Simulation summary

r2SCAN+rVV10//rev-vdW-DF2 predicts that the reaction dmpd* → CH3C(CH2)CC(CH2)CH3* + H* on Ru(10-11) (dmpd: 2,4-dimethylpentadienyl) (remark: not checked against measurements) has an energy of reaction with all species adsorbed separately of -0.45 eV.
PBE0-D3(BJ) on r2SCAN+rVV10 geometries gives the reaction Si-O + HF → Si-F + H-O of one molecule with one Si-O bond in amorphous Si40O70 (SiOₓ, x = 1.75) (for cleavage of one 1.63 Å bond selected for a low transition-state energy, where the attacked Si has 4 O neighbors and the departing O has 2 Si neighbors, with an Si–O–Si angle of 119°) (remark: the same calculation in r2SCAN+rVV10 missed its lab check on reaction energies; the glass is a bond-switching model; the attacked bond doesn't fully break) a ΔE_rxn (vs. free molecule + empty glass, negative = favourable) of 0.10 eV.
r2SCAN+rVV10 predicts that the reaction AsH2* + H* → AsH* + H2(g) (elimination from an adsorbed fragment; the group's H leaves with the other site's H) at the two atoms of one dimer (Ge-AsH2 and Ge-H) on otherwise hydrogen-covered silicon (001)-(2×1) surface (periodic surface cell, 2.36 nm²) (remark: not checked against measurements; the path's product lies well above the lowest) has a ΔEr to the adsorbed product state, prior to desorption of 1.74 eV.
rev-vdW-DF2//r2SCAN+rVV10 gives the reaction MoCl5 → MoCl4* + Cl* at a full inhibitor layer of aniline (bound by aniline → C6H6N* + H*; 1.7 per nm²), less one molecule per cell, on bare a-HfO2 (simulation cell cross-section 1.19 nm²) (remark: not checked against measurements; one patch of a glass that a learned potential made; the reference layer relaxed to a lower form) an E(adsorbed products) − E(separated reactants) of -2.58 eV.
r2SCAN+rVV10 predicts that the reaction In(CH3)3(g) → In(CH3)2* + CH3* (dissociative adsorption) at two atoms of one trimer (bare As and bare As) on clean GaAs(111)B-2×2 (1.66 nm² cell) (remark: not checked against measurements; other bonds change too) has a reaction energy relative to the separated reactants of -0.01 eV.
optB88-vdW//rev-vdW-DF2 predicts that the reaction CNH2* → NH2* + C* on Al-terminated RuAl(100) (remark: not checked against measurements) has an energy of reaction with all species adsorbed separately of -0.87 eV.
r2SCAN+rVV10//rev-vdW-DF2 gives the reaction AlH(CH3)2Br(a) → AlH(CH3)2(a) + Br(a) on Al-terminated γ-TiAl(110) (remark: this method puts whole depositions too far uphill; a bond is so stretched that an adsorbate may be little more than its pieces; the slab's lower magnetic state isn't used) an energy of reaction with all species adsorbed separately of 0.15 eV.
optB88-vdW//rev-vdW-DF2 gives the loss of one H atom from adsorbed CH3N to the Ni(111) surface, leaving CH2N* and H* (remark: not checked against measurements) an energy of reaction with all species adsorbed separately of 0.17 eV.
r2SCAN+rVV10//rev-vdW-DF2 predicts that the reaction Ti(N(CH3)2)4* → Ti(CH3NCH2)(N(CH3)2)3* + H* on Si-terminated TiSi(210) (axes b < c < a) (remark: this method puts whole depositions too far uphill) has an energy of reaction with all species adsorbed separately of 0.04 eV.
RPBE//rev-vdW-DF2 predicts that the reaction Mo((CH3)3CN)2(N(CH3)2)* → Mo((CH3)3CN)2* + N(CH3)2* on Mo(321) (remark: this method puts whole depositions too far uphill) has an energy of reaction with all species adsorbed separately of -1.52 eV.
r2SCAN+rVV10//rev-vdW-DF2 gives the reaction HF* → F* + H* on Rh(111) (remark: not checked against measurements; the slab's lower magnetic state isn't used) an energy of reaction with all species adsorbed separately of -0.47 eV.
rev-vdW-DF2 gives the reaction CH3NHCHCH2* → CH3NHCCH2* + H* on Co(0001) (remark: not checked against measurements) an energy of reaction with all species adsorbed separately of -0.03 eV.
rev-vdW-DF2 predicts that the splitting of surface-bound Ta(NH2)(HI)I3 into surface-bound Ta(NH2)I3 and HI on the nitrogen-terminated (10-11) face of the epsilon phase of TaN (remark: this method puts whole depositions too far uphill) has an energy of reaction with all species adsorbed separately of -1.20 eV.
HSE06-D3(BJ)//r2SCAN+rVV10 predicts that the reaction C7H18NO2Si* + H* → C3H9N + C4H10O2Si* at a full inhibitor layer of (3-aminopropyl)triethoxysilane (bound by APTES + H* → SiC7H18NO2* + C2H6O; 1.4 per nm²) on amorphous SiO2 with 4.1 OH/nm² (simulation cell cross-section 1.45 nm²) (remark: r2SCAN+rVV10 missed its lab check on layers' densities and losses; one patch of a glass that a learned potential made; the slab has a lower form) has a reaction energy to the adsorbed products of 0.66 eV, a reaction energy to the separated products of 1.16 eV and an energy cost of desorbing the volatile by-product of 0.50 eV.
optB88-vdW//rev-vdW-DF2 predicts that the reaction MoBr* + H* → Mo* + HBr* on Mo/N-terminated β-Mo2N(001) (remark: this method puts whole depositions too far uphill) has an energy of reaction with all species adsorbed separately of 2.36 eV.
rev-vdW-DF2//r2SCAN+rVV10 predicts that the reaction Mo(cht)(CO)3 → Mo(cht)(CO)2* + CO* (Mo(cht)(CO)3 = tricarbonyl(cycloheptatriene)molybdenum) on clean (100) surface of TiN (simulation cell cross-section 1.16 nm²) (remark: not checked against measurements) has a reaction energy from the separated reactants to the adsorbed products, with the surface annealed of -2.12 eV.